Compound	Symmetry	Theory	Result
monoclinic C6H7N3O	C2/c	hybrid DFT (HSE06)	theoretical least direct gap 3.72 eV; theoretical band gap with spin-orbit coupling 3.63 eV
Zn3TeO6	R-3	DFT (r2SCAN)	electron density of states mass 0.28 m_e; effective density of conduction states at 300 K 3.7e+18 per cm³; distance to the next conduction band 2.58 eV; hole mass 2.7 m_e; hole density of states mass 7.6 m_e; effective density of valence states at 300 K 5.3e+20 per cm³
trigonal SrMn2F6	P-31m	r2SCAN+U	electron density of states mass 0.34 m_e; effective density of conduction states at 300 K 5e+18 per cm³; distance to the next conduction band of its spin 3.58 eV; distance to the conduction bottom of the other spin 0.69 eV; hole mass 8.8 m_e; hole density of states mass 8.3 m_e
monoclinic TeSe2	P21	r2SCAN+rVV10 shifted to the HSE06 gap	theoretical onset above band gap 0.31 eV; onset of direct absorption at 10 per μm 1.91 eV; direct absorption at 589 nm 23 per μm; efficiency of an ideal solar cell 0.5 μm thick by direct absorption 22.5 %
orthorhombic La2ZnIn3	Fmmm	DFT (r2SCAN)	width of hyperbolic range 0.00 eV; mean interband ε2 from 800 to 2500 nm 24
trigonal La2Ni4GaSi	P-3m1	DFT (r2SCAN)	plasma frequency 4.50 eV; rms Fermi velocity 4.31 ×10⁵ m/s; resistivity times mean free path 11.6 ×10⁻¹⁶ Ω m²; lowest plasma frequency 2.92 eV; highest plasma frequency 5.11 eV; resistivity times mean free path along best axis 9.18 ×10⁻¹⁶ Ω m²
Ti4Ru5Zn	P4/mmm	DFT (r2SCAN)	volume 14 Å³/atom
LaSc3Al4	Pmma	DFT (r2SCAN)	reflectance (450 nm) 56 %; reflectance (550 nm) 55 %; reflectance (633 nm) 57 %; reflectance (650 nm) 57 %
cubic RuPdP	F-43m	DFT (r2SCAN)	bulk modulus 226 GPa
tetragonal Sc2NiPt	P4/mmm	DFT (r2SCAN)	volume 17 Å³/atom
tetragonal Ba2PdPt4Sb3	P-4m2	DFT (r2SCAN)	states at the Fermi level per eV per atom of its element (Ba 5d) 0.38; states at the Fermi level per eV per atom of its element (Pd 4d) 0.66; states at the Fermi level per eV per atom of its element (Pt 5d) 0.40; states at the Fermi level per eV per atom of its element (Sb 5s) 0.046; states at the Fermi level per eV per atom of its element (Sb 5p) 0.48
trigonal W2MoTe4S2	P3m1	r2SCAN+rVV10	states at the Fermi level 0.056 per eV per atom
PdPt3In2Te6	P-3m1	r2SCAN+rVV10	elastic constant (C11) 116 GPa; elastic constant (C12) 42.5 GPa; elastic constant (C13) 41.7 GPa; elastic constant (C33) 73.8 GPa; elastic constant (C44) 30.7 GPa; elastic constant (C14) 16.7 GPa
monoclinic LaNi3As2	C2/m	DFT (r2SCAN)	resistivity times mean free path along worst axis 24.9 ×10⁻¹⁶ Ω m²
trigonal CsPbNiF6	P312	r2SCAN+U	electron density of states mass 3.3 m_e; effective density of conduction states at 300 K 1.5e+20 per cm³; distance to the next conduction band of its spin 3.70 eV; hole mass 7.7 m_e; hole density of states mass 11 m_e; effective density of valence states at 300 K 8.8e+20 per cm³
rhombohedral CsCeS2	R-3m	r2SCAN+rVV10	elastic constant (C11) 76.0 GPa; elastic constant (C12) 22.9 GPa; elastic constant (C13) 26.0 GPa; elastic constant (C33) 74.4 GPa; elastic constant (C44) 23.5 GPa; elastic constant (C14) 9.3 GPa
triclinic C28H16Cd2N4O8	P-1	r2SCAN+rVV10	mean electron mass 4.20 m_e
C11H8Br2N4	Cc	r2SCAN+rVV10	electrons per atom (filled shells, C 2p) 2.6; band centre from the valence band top (filled shells, C 2p) -5.58 eV; electrons per atom (filled shells, H 1s) 0.6; band centre from the valence band top (filled shells, H 1s) -6.67 eV; electrons per atom (filled shells, N 2p) 3.7; band centre from the valence band top (filled shells, N 2p) -4.51 eV
orthorhombic CeNiRu2B2	Cmmm	DFT (r2SCAN)	mean interband ε2 from 800 to 2500 nm 33
K2AmF7	C2/c	DFT (r2SCAN)	electron density of states mass 19 m_e; effective density of conduction states at 300 K 2.1e+21 per cm³; distance to the next conduction band of its spin 0.00 eV; distance to the conduction bottom of the other spin 1.18 eV; hole mass 11 m_e; hole density of states mass 13 m_e
orthorhombic PdPtAuTe4	Imma	r2SCAN+rVV10	mean interband ε2 from 800 to 2500 nm 31
rhombohedral Sc8C3ON3	R-3m	DFT (r2SCAN)	field gradient Vzz (C) 0.84 ×10²¹ V/m²; field gradient's asymmetry (C) 0.13; field gradient Vzz (O) 0.81 ×10²¹ V/m²; field gradient's asymmetry (O) 0.00; quadrupole coupling size (O) 0.500 MHz; highest NQR line (O) 0.150 MHz
orthorhombic Ti5Ge2As2	Cmce	DFT (r2SCAN)	electrons per atom (filled shells, Ti 3d) 3.0; band centre from the Fermi level (filled shells, Ti 3d) -2.01 eV; electrons per atom (filled shells, Ge 4s) 1.4; band centre from the Fermi level (filled shells, Ge 4s) -9.56 eV; electrons per atom (filled shells, Ge 4p) 3.1; band centre from the Fermi level (filled shells, Ge 4p) -3.54 eV
orthorhombic Pd6CuAl5	Immm	DFT (r2SCAN)	theoretical band gap 0.0 eV